Be4CdZn3Te8 (P3m1); LDA (remark: doubtful: it includes the strain energy of another functional's geometry); energy of formation: -0.3 eV per atom
AlB4N5 (I-4m2); PET-MAD-S 1.6 (machine-learned potential); energy of formation: -1.2 eV per atom
CoSi2 (I4/mcm, #140); TM; energy of formation: -0.5 eV per atom [experimental value: CoSi2 (Fm-3m): formation enthalpy -24.6 kcal/mol, or -0.356 eV/atom (298 K)]
V4AuSnC2 (P-6m2); PET-OMAD-S (machine-learned potential); energy of formation: -0.4 eV per atom
Ag3CuAl6 (P-3m1); SevenNet-l3i5 (machine-learned potential); energy of formation: -0.1 eV per atom
K2FrI2Br (Cm, #8); r2SCAN; energy of formation: -1.9 eV per atom
LaFI2 (P63/mmc); PBEsol+D3; energy of formation: -2.8 eV per atom
KAlS3 (Cmc21); PBEsol; energy of formation: -0.8 eV per atom
ZnMg3Cd2Te6 (P1, #1); SevenNet-0 (machine-learned potential); energy of formation: -0.7 eV per atom
BaSrBiTaO6 (Cm); r²SCAN+rVV10; energy of formation: -2.8 eV per atom
AlPGeS (P3m1); RPA@r²SCAN; energy of formation: -0.6 eV per atom
SnAg2H6 (Fm-3m, #225); r2SCAN; energy of formation: 0.8 eV per atom
IrAl2 (Immm); r2SCAN; energy of formation: -0.8 eV per atom
CuTi3N2 (P6_3/mmc, #194); HSE06; energy of formation: -1.2 eV per atom
FeVSb (P6_3/mmc, #194); OFR2 (remark: doubtful); energy of formation: 0.1 eV per atom
CuAgCdSnS2Se2 (P1); PET-OMat-S (machine-learned potential); energy of formation: -0.4 eV per atom
Zn3Hg4Se2Te5 (R3m, #160); LDA; energy of formation: -0.3 eV per atom
NaCaCdSb (F-43m); SCAN+rVV10; energy of formation: -0.6 eV per atom
ZrWSe2Te2 (P2/m); HSE06 (remark: doubtful: it includes the strain energy of another functional's geometry); energy of formation: -0.6 eV per atom
CuPt5Ag2 (I4/mmm, #139); r²SCAN+SOC; energy of formation: 0.0 eV per atom
V5ZrN6 (P-3m1, #164); r2SCAN; energy of formation: -1.2 eV per atom
ordered K0.2Na0.8F (R-3m, #166); PET-MAD-S 1.6 (machine-learned potential); energy of formation: -2.9 eV per atom
Cu5Cd2O7 (R3m, #160); MACE-MPA-0 (machine-learned potential); energy of formation: -0.7 eV per atom
Ni3MnCo4B4 (Amm2, #38); HSE06; energy of formation: -0.2 eV per atom
Cu3PtSr2 (R-3m, #166); r²SCAN+SOC; energy of formation: -0.2 eV per atom
AlNi2Co (R-3m, #166); r2SCAN; energy of formation: -0.1 eV per atom
InNiAs (P4/nmm, #129); HSE06; energy of formation: -0.2 eV per atom
Pt3Se4Te2 (P-3m1, #164); HSE06 (remark: doubtful: it includes the strain energy of another functional's geometry); energy of formation: -0.5 eV per atom
HfTiMoPd (P4mm); HSE06; energy of formation: -0.5 eV per atom
Al2Ga2N3P (Cmm2, #35); PBEsol; energy of formation: -0.7 eV per atom
RhV6Si (Pm-3, #200); MS-B86bl; energy of formation: -0.4 eV per atom
ZnPt2ScBa (I-4m2, #119); PBEsol; energy of formation: -0.8 eV per atom